| compound | symmetry | case | functional | result | measured |
|---|---|---|---|---|---|
| LiCdGaS3 | Cc | - | r2SCAN+rVV10 | net magnetic moment μ 0.00 μB/atom | - |
| Sn2GeS6 | P-31m | (0001) surface plane | band alignment in G0W0 (on r2SCAN's bands) | IP (G0W0, most stable surface) 7.67 eV; electron affinity χ at the G_0W_0 level 5.33 eV | - |
| parakeldyshite (Na2ZrSi2O7) | P-1 | - | DFT (r2SCAN) | theoretical density 3.40 g/cc; decomposition energy ΔEd (compound minus competing phases) -8 meV per atom; cohesive energy 6.09 eV per atom | density 3.4 g/cm³ (parakeldyshite, synthetic, calculated from X-ray cell) |
| W17Re12 | I-43m | - | DFT (r2SCAN) | incompressibility 340 GPa | - |